formula  case  method  remark  result
RuCl2(CO)(ads) → RuCl(CO)(ads) + Cl(ads) on the Ru(0001) surface  -  rev-vdW-DF2  the saddle is mainly another motion than the bond's breaking  breaking Ru-Cl bond distance at the TS 2.47 Å; rigid-slab imaginary frequency at the first-order saddle point, given as a positive number 47 cm^-1; q_ads(TS), net Bader charge -1.07 e; ZPE correction to the forward barrier -0.01 eV
amorphous InGaZnO4 (cooled at 3 K/ps)  O atom (neighbours Ga at 1.85 Å (which has 4 O), Ga at 1.88 Å (5 O), Zn at 1.94 Å (4 O)), defect-free, quenched sample 1, 1 eV broadening, energy scale calibrated to ZnO's measured peak  LAK with a full core hole on r2SCAN geometries  not checked against measurements; a learned potential made the glass  O K-edge XANES peak height (absolute cross section, peak 1 of 2) 1.31 Mb; X-ray absorption cross-section σ at the 2nd of 2 O K-edge peaks 0.39 Mb
wurtzite AlN co-doped with Ca (16.7% of cation sites) and Si (16.7% of cation sites)  (0001) growth plane, -1% biaxial strain, disorder represented by a single quasi-random Al32Ca8Si8N48 supercell  r2SCAN+rVV10  -  ρ 3.280 g cm⁻³; effective polar phonon frequency perpendicular to the c axis 609 cm^-1; effective polar phonon frequency along c 527 cm^-1
gaseous RhCl2  -  PBE0-D3(BJ)  -  ΔE(BS doublet − quartet) 33.1 kJ mol⁻¹
(101) surface of α-cristobalite SiO2 with 4.9 Q³ silanols/nm²  band of the C-C stretch of CH bonded to two C and Ru (mixed with the skeletal bend at Ru bonded to five C and two O; the lower in wavenumber of 2 such; one mode per cell) at the reacting site after the step O-H* + RuCp2 → O-Ru(C5H5)* + CpH, in-plane cell area of 1.6 nm²  PBEsol  the product may have lower forms  mean bond distance of the stretching bonds 1.440 Å
Si(NH2)2F-NHSiH3 + H2O reaction in aqueous solution (H2PO4⁻-assisted Si–N cleavage, silicon nitride cluster model)  3 extra explicit H2O, [etchant] = 1 M, associative pathway  r2SCAN-D4/SMD//B3LYP-D4  this method missed its lab check; the change with temperature is unreliable; ωB97M-V's Si-N barriers are far below those from measured etch rates  common logarithm of the transition-state theory (TST) rate per bond per second in 1 molar etchant at 80 °C 6.4; common logarithm of the transition-state theory (TST) rate per bond per second in 1 molar etchant at 160 °C 5.8
oxygen interstitial (O_i) in amorphous In-Zn oxide with In:Zn = 1:1  where the defect of charge 0 is a peroxide species, first O coordinated to Zn at 2.02 Å and In at 2.24 Å, second to In at 2.19 and 2.32 Å  r2SCAN  a learned potential made the glass; not checked against measurements, and a related check on crystals missed; a single hole may be bound too weakly; one site in one model; includes a lasting rearrangement of the glass  (-/0) CTL below the CBM -0.09 eV; (2-/-) CTL below the CBM 0.54 eV; acceptor ionization energy (-/0) 0.88 eV; (2-/-) CTL above the VBM 0.24 eV
amorphous HfO2 with 6.7×10¹⁴ OH/cm²  (cyclopentadienyl)tris(dimethylamido)hafnium adsorbed on a full inhibitor layer of pyrrole (bound by pyrrole + OH* → C4H4N* + H2O; 3.3 per nm²), at a gas pressure of 10 Pa, in a 1.19 nm² simulation cell  transition-state theory on r2SCAN+rVV10  not checked against measurements; one patch of a glass that a learned potential made; with estimated vibrations  log10(equilibrium coverage) of the molecularly adsorbed species at 250 °C, as a fraction of sites and with reactions neglected -6.4